Calculated properties

TiGeO₄, (100) film, ca. 9 Å thick, in the ordered crystal's own setting, outermost Ti sites occupied by Hf by TM => ionization potential 6.32 eV
MnGe₄Se₅ [No. 79], (1 0 0) facet, 8.7 Å thin film by optPBE-vdW => ionization potential 4.29 eV
2H-VSe2 [P63/mmc], sheet, 1 layer by HLE17 => ionization potential 7.28 eV
ordered Hg₀.₅Zn₀.₅Te [No. 33], (1 0 0) facet, 7.7 Å thin film by DFT-r2SCAN => ionization potential 5.32 eV
Pt₃SSe₃Te₂ [No. 8], (0 1 0) facet, 3.9 Å thin film by DFT-r2SCAN => ionization potential 4.94 eV
Cd₂OS [No. 36], (1 1 0) facet, 7.0 Å thin film by DFT-r2SCAN (remark: doubtful: the cells may differ in a second way, such as a distortion that only some of them made, so their differences needn't come from the stated change) => ionization potential 6.19 eV
ordered In₀.₅Ga₀.₅Sb [No. 26], (0 1 0) facet, 7.7 Å thin film by DFT-r2SCAN => ionization potential 4.69 eV
NaO2Br [P21/c], (010) surface, 17.0 Å film by DFT-PBEsol => ionization potential 4.67 eV
In₂PbF₄ [No. 139], sheet, layer count 1 by rVV10 => ionization potential 5.45 eV
TlGeF2Br [P21/m], sheet, 1 layer by rVV10 => ionization potential 5.82 eV
Cs₂PbF₆ [No. 164], (112̄0) facet, 12.8 Å thin film by DFT-PBEsol => ionization potential 8.12 eV
CsRbOsO₄ [No. 82], (1 0 0) facet, 13.2 Å thin film by DFT-r2SCAN => ionization potential 4.64 eV
Ca4AgCuN2 [Amm2], (010) surface, 3.5 Å film by optB88-vdW => ionization potential 2.68 eV
RbNa₂NiO₂ [No. 139], (1 0 0) facet, 4.6 Å thin film by DFT-r2SCAN => ionization potential 1.71 eV
Sr2NF, (001) film, about 13 Å thick, with Br for the outermost F by DFT-PBEsol => ionization potential 3.82 eV
Ba₃IrO₆ [No. 12], (0 1 0) facet, 9.0 Å thin film by DFT-r2SCAN (remark: not the ground state; doubtful: the cells may differ in a second way, such as a distortion that only some of them made, so their differences needn't come from the stated change) => ionization potential 4.09 eV
InGa₄AlSb₆ [No. 8], (0 1 0) facet, 6.5 Å thin film by MS0 => ionization potential 5.14 eV
SrAl₂Te₄, (100) film, ca. 12 Å thick, in the ordered crystal's own setting by HSEsol => ionization potential 5.98 eV
Zr3S5Te [P31m], sheet, 2 layers by r2SCAN+D3(BJ) => ionization potential 6.21 eV
Sb2SSe2 [R-3m], sheet, 2 layers by DFT (LDA) => ionization potential 5.53 eV
laurionite-type BaHOCl, (0 1 0) facet, 4.8 Å thin film by DFT-HSE06 => ionization potential 6.96 eV
Mg2C3 [Pnnm], (001) surface, 5.6 Å film by DFT-PBEsol => ionization potential 3.51 eV
Ga₃AlP₃Sb [No. 160], (112̄0) facet, 6.0 Å thin film by PBEsol+D3(BJ) => ionization potential 5.07 eV
CsLiCd₃O₄ [No. 8], (0 1 0) facet, 7.5 Å thin film by DFT-PBEsol => ionization potential 4.70 eV